Formula & Space group & Theory & Remark & Result \\
\hline
Ca$_6$GaN$_5$ & P6$_3$/mcm & r²SCAN with spin–orbit coupling & The undoped crystal's own electrons and holes change the coefficient by 10 μV/K or more up to 10¹⁹ per cm³ at 900 K, and the second set's often at heavier doping and lower temperature too. Those values, of which some even have their sign reversed, hang on the gap, and on giving electrons and holes the same relaxation time. r2SCAN usually makes a gap too narrow. HSE06 gives these bands a gap of 1.63 eV & electrical conductivity per relaxation time σ/τ of the undoped material at 600 K 0.00035 ×10¹⁸ per Ω m s; electrical conductivity per relaxation time σ/τ of the undoped material at 900 K 0.021 ×10¹⁸ per Ω m s \\
SnTi$_2$ & P6$_3$/mmc & r²SCAN with spin–orbit coupling & The undoped crystal's own electrons and holes change the coefficient by 10 μV/K or more up to 10²¹ per cm³ at 300 K, up to 10²¹ at 600 K and up to 10²¹ at 900 K, and the second set's often at heavier doping and lower temperature too. Those values hang on the overlap, and on giving electrons and holes the same relaxation time. HSE06 gives these bands no gap & electrical conductivity per relaxation time σ/τ of the undoped material at 300 K 42 ×10¹⁸ per Ω m s; electrical conductivity per relaxation time σ/τ of the undoped material at 600 K 62 ×10¹⁸ per Ω m s; electrical conductivity per relaxation time σ/τ of the undoped material at 900 K 82 ×10¹⁸ per Ω m s \\
BaMgSi & Pnma & r²SCAN with spin–orbit coupling & The undoped crystal's own electrons and holes change the coefficient by 10 μV/K or more up to 10¹⁸ per cm³ at 300 K, up to 10¹⁹ at 600 K and up to 10²⁰ at 900 K, and the second set's often at heavier doping and lower temperature too. Those values hang on the gap, and on giving electrons and holes the same relaxation time. r2SCAN usually makes a gap too narrow. HSE06 gives these bands a gap of 0.37 eV & σ$_{cc}$/τ at zero doping and T = 300 K 0.021 ×10¹⁸ per Ω m s; σ$_{cc}$/τ at zero doping and T = 600 K 0.73 ×10¹⁸ per Ω m s; σ$_{cc}$/τ at zero doping and T = 900 K 3.0 ×10¹⁸ per Ω m s \\
Al$_2$GeS & I$\bar{4}$2d & HSE06 with spin–orbit coupling & - & electrical conductivity per relaxation time σ/τ of the undoped material at 900 K 0.00024 ×10¹⁸ per Ω m s \\